| Formula | System | Method | Remark | Result |
|---|---|---|---|---|
| Ru(0001) (clean surface) | C atom (in C10H24N3W; bonded to 3 H and N; one of 2 alike) of reacted W(NtBu)2(NMe2)2 (split into C10H24N3W (on Ru) and C2H6N (on Ru)), coverage = 0.63/nm2 | RPBE ΔSCF on r2SCAN+rVV10 geometries | its lab check passed, but had no case like this; other products may be lower | core-level C 1s binding energy (from the Fermi level, calibrated to one measured line) 285.47 eV |
| α-cristobalite SiO2(101) with 4.9 single silanols per nm² | C atom (in CH3Cl2HfO; bonded to 3 H and O) of the adsorbed product of the step O-HfCl3* + MeOH → O-HfCl2(OMe)* + HCl (earlier: HfCl4 binds at O-H and loses Cl as HCl), coverage 0.61 per nm² | r2SCAN ΔSCF on r2SCAN+rVV10 geometries | its lab check passed, but had no case like this; the product may have lower forms | core-level C 1s binding energy (from the vacuum level of the adsorbate-free surface, calibrated to one measured line) 291.99 eV |
| bare Si(100), with buckled dimers (p(2×2)) | C atom (in C4H10Al; bonded to 3 H and C; one of 2 alike) of reacted AlEt3 (split into C4H10Al (on Si) and C2H5 (on Si)), coverage 0.85 per nm² | HSE06 ΔSCF on r2SCAN+rVV10 geometries | its lab check passed, but had no case like this; other products may be lower | core-level C 1s binding energy (from the vacuum level of the adsorbate-free surface, calibrated to one measured line) 289.39 eV |
| hydroxylated monoclinic HfO2(-111), with 2.3 terminal OH and 2.3 bridging OH per nm² | C atom (in C8H13HfO; bonded to 3 H and Hf, and to Hf of the surface) of the adsorbed product of the step O-H* + Hf(MeCp)2Me(OMe) → O-Hf(MeCp)Me(OMe)* + MeCpH, coverage 0.76 per nm² | HSE06 ΔSCF on r2SCAN+rVV10 geometries | its lab check passed, but had no case like this; the product may have lower forms | core-level C 1s binding energy (from the vacuum level of the adsorbate-free surface, calibrated to one measured line) 288.44 eV |
| Ti3AlC(001)/monoclinic HfO2(001)/Ti3AlC(001) | C atom (bonded to 6 Ti at 2.02 to 2.16 Å; 4.0 Å from the defect's centre; 2.0 Å into the electrode from the electrode's outer plane) at O on C's site (2.1 Å into the electrode from the electrode's outer plane) in a stack | r2SCAN ΔSCF | atoms' shifts narrowly missed their lab check; one small model of the interface; the stack's own moments are left out | core-level C 1s binding energy (from the Fermi level, calibrated to one measured line) 282.05 eV; core-level C 1s binding-energy shift (relative to the mean line inside the electrode without the defect) 0.06 eV |
| amorphous Al2O3 surface with OH at an areal density of 7.2 nm⁻² | C atom (bonded to 3 H and N; one of 4 alike) of intact adsorbed SiMe2(NMe2)2, coverage = 0.90/nm2 | PBEsol ΔSCF on r2SCAN+rVV10 geometries | its lab check passed, but had no case like this; one small patch, and a learned potential made the glass; the surface is metastable, as it has a lower form | core-level C 1s binding energy (from the vacuum level of the adsorbate-free surface, calibrated to one measured line) 291.13 eV |
| Mo(110) (clean surface) | C atom (bonded to 3 H and C) of intact adsorbed HexSH, coverage = 0.89/nm2 | r2SCAN ΔSCF on r2SCAN+rVV10 geometries | its lab check passed, but had no case like this; at best metastable, as a reacted form is lower; the hole is probably overscreened in this small cell | core-level C 1s binding energy (from the Fermi level, calibrated to one measured line) 285.02 eV |
| clean TiN(100) surface | C atom (bonded to 3 H and C) of intact adsorbed EtCOOH, coverage = 0.86/nm2 | RPBE ΔSCF on r2SCAN+rVV10 geometries | its lab check passed, but had no case like this; at best metastable, as a reacted form is lower; the hole is probably overscreened in this small cell; a charge-transfer final state, so the main line may lie higher | core-level C 1s binding energy (from the Fermi level, calibrated to one measured line) 286.59 eV |